Within GGA-PBEsol, La2CoPt3Ge4 (P-4m2) (spin polarization neglected) is found to have a lattice parameter a of 4.279 Å, a c of 10.12 Å, a calculated density of 10.87 g/cm3 and a mean nearest-neighbour (NN) spacing of 2.643 Å.
GaInO3 (P2/m) was studied in GGA-PBEsol, where its lattice parameter a equals 5.034 Å, its b equals 3.289 Å, its c equals 10.74 Å, its calculated density equals 4.345 g/cm3, its mean nearest-neighbour (NN) spacing equals 1.864 Å and its ∠(a, c) of the conventional cell equals 91.90 °.